compound, method, remark, 0 K dissociation energy [eV]
Ru(O2CH)2⁺ formation via neutral loss of O2CH from Ru(O2CH)3⁺ in the gas phase, ωB97M-V//ωB97X-D3(BJ), not checked against measurements, 2.90
the gas-phase dissociation In(OiPr)3⁺ → In(OiPr)2 + OiPr⁺ (rearranged), ωB97M-V//ωB97X-D3(BJ), not checked against measurements, 0.14
the gas-phase dissociation SnOBr2⁻ → SnBr2⁻ + O, ωB97M-V//ωB97X-D3(BJ), not checked against measurements, 3.61
the gas-phase dissociation NbFCl2⁻ → NbCl2⁻ + F, ωB97M-V//ωB97X-D3(BJ), not checked against measurements; a ground state's spin is unsure, 6.13
"anion dissociation (TiHCl3⁻ → TiHCl2⁻ + Cl, gas phase)", ωB97M-V//ωB97X-D3(BJ), "not checked against measurements; unsure, as CCSD(T) disagrees", 4.80
the gas-phase dissociation Ir(C5Me5)(CO)⁺ → Ir(C5Me5)⁺ + CO, ωB97M-V//ωB97X-D3(BJ), not checked against measurements, 2.32
gas-phase dissociation HfCl3(OiPr)⁻ → HfCl2(OiPr) + Cl⁻, ωB97M-V//ωB97X-D3(BJ), not checked against measurements, 2.35
the gas-phase dissociation ZrF4(CO)⁺ (in loosely held pieces) → ZrF4 + CO⁺, ωB97M-V//ωB97X-D3(BJ), not checked against measurements; DFT may falsely share the charge between the ion's pieces, 2.23